With transition-state theory on optB88-vdW//r2SCAN+rVV10, we obtain for the reaction C5H7O2* + H* → Hacac at a full inhibitor layer of acetylacetone (enol) (bound by Hacac + OH* → C5H7O2* + H2O; 2.8 per nm²) on Cu₂O(100) model of the Cu native oxide, with 5.6 bridging OH sites per nm² (1.43 nm² cell) (remark: r2SCAN+rVV10 missed its lab check on layers' densities and losses; the saddle may be that of another motion) an Arrhenius parameter Ea for the forward rate constant at 250 °C of 1.86 eV, a decadic logarithm of the rate constant for the forward step in s⁻¹ at 250 °C of -4.7 and a log10(k_rev/s⁻¹) at 250 °C of 11.9.
Calculations on HCl on clean tetragonal SrTiO₃(001) with an outermost SrO layer (coverage 0.83 per nm², reacted: split into Cl (on Sr) and H (on O), 1 Cl-H bond opened) with HSE06-D3//r2SCAN+rVV10 (remark: not checked against measurements; the real surface's reconstruction is left out; other products may be lower) yield a reactive adsorption energy from the gas (negative if exothermic) of -2.83 eV.
With r2SCAN meta-GGA, we obtain for interstitial C (Cᵢ) diffusion in wurtzite aluminium nitride (space group P6₃mc, no. 186) (path: the lowest for long-range travel within one plane, charge +2) (remark: not checked against measurements) a migration energy barrier of 1.40 eV.
Calculations on an isolated pair of neutral Ar and Ru atoms (lowest electronic state found) with scalar-relativistic r2SCAN yield an excitation energy from the lowest to the next electron configuration found at 1.1 Å of 0.29 eV, an excitation energy from the lowest to the next electron configuration found at 1.2 Å of 0.85 eV, an excitation energy from the lowest to the next electron configuration found at 1.3 Å of 0.92 eV, an excitation energy from the lowest to the next electron configuration found at 1.4 Å of 0.47 eV, an excitation energy from the lowest to the next electron configuration found at 1.5 Å of 0.05 eV and an excitation energy from the lowest to the next electron configuration found at 1.6 Å of 0.07 eV.
Calculations on a Zn atom (bonded to 5 O; 3.51 Å from the defect) at interstitial H (charge +1; as a hydroxyl; nearest metals Zn at 2.4 Å, Zn at 2.5 Å, Zn at 2.5 Å, Zn at 2.6 Å and Zn at 2.7 Å) in amorphous InZnO_x (In/Zn = 1/5) with HSE06 on r2SCAN geometries (remark: such values missed their lab check; a learned potential made the glass; includes a lasting rearrangement of the glass; the sign means little, as η is near 1) yield a ⁶⁷Zn quadrupole coupling constant (C_Q) of -9.1 MHz.
Calculations on interstitially incorporated Cu in amorphous Hf₂Si₂O₅N₂ (charge -1, Fermi level at mid-gap, mean over cells' lowest sites) with PBEsol on r2SCAN geometries (remark: not checked against measurements; a learned potential made the glass) yield a solution energy with bulk copper as the reference state of 2.26 eV and an E_sol (ref. free Cu atom) of -1.81 eV.
Calculations on a Zn atom (with a share of the trapped electrons; neighbours O at 1.97, 2.04 and 2.12 Å; nearest metal Ga at 2.42 Å; 1.68 Å from the defect) at an O vacancy (charge 0; the missing O was bonded to 1 In, 1 Ga and 1 Zn; nearest metals Zn at 1.7 Å, Ga at 1.7 Å, In at 2.5 Å, Ga at 2.6 Å and In at 2.9 Å) in amorphous-phase InGaZnO₄ with LAK on r2SCAN geometries (remark: such values missed their lab check; a learned potential made the glass; includes a lasting rearrangement of the glass) yield a ⁶⁷Zn quadrupole coupling constant (C_Q) of 17.9 MHz and an EFG asymmetry parameter η of 0.31.
Calculations on the gas-phase dissociative electron attachment e⁻ + AlEt2Cl → AlEtCl + C2H5⁻ with CCSD(T)//ωB97X-D3(BJ) (remark: not checked against measurements) yield a minimum energy thermochemically required for the reaction at 0 K of 3.51 eV.
Calculations on Ti in an interstitial position in monoclinic hafnium dioxide (space group P2₁/c, no. 14) (net spin 1 μB at charge +3 and 0 μB at charge +2) with r2SCAN meta-GGA (remark: the spin is unsure) yield a mass-weighted lattice relaxation ΔQ between the +3 and +2 charge states of 2.93 amu^½ Å and a largest atom displacement on changing charge state, +3/+2 of 0.22 Å.
Calculations on an O atom (bonded to 3 In; 3.82 Å from the defect) at an O vacancy holding one H (charge +1; as H on metal; the missing O was bonded to 2 In and 1 Zn; nearest metals In at 1.8 Å, Zn at 1.9 Å, In at 2.1 Å, In at 3.3 Å and Zn at 3.4 Å) in amorphous In-Ga-Zn oxide (In:Ga:Zn = 3:1:1) with LAK on r2SCAN geometries (remark: such values missed their lab check; a learned potential made the glass; includes a lasting rearrangement of the glass) yield a ¹⁷O QCC (C_Q) of -3.79 MHz.
With TASK, we obtain for an O vacancy near the interface of amorphous HfO2 on amorphous InGaZnO4 (0.0 Å into the amorphous HfO2 from interface 1) (remark: one site in one model; shallow levels aren't counted; includes a wider rearrangement of the stack; a lower structure may be missing) a stable charge state across the a-InGaZnO₄ band gap of 2 e.
With r2SCAN meta-GGA, we obtain for an N atom (bonded to 6 Ti at 2.12 to 2.16 Å; 3.6 Å into the electrode from the electrode's outer plane) in a stack of amorphous HfO₂ layer between (111)-oriented TiN electrodes with an additional 5.2 oxygen atoms per square nanometre (remark: one small model of the interface; the stack has a lower, rebuilt form) a Bader charge on N in the ground state of -1.81 e.